Simulation summary

Pd4Au (space group R-3m, rhombohedral) | PET-OMat-S (machine-learned potential) | volume per atom 15.8 Å^3/atom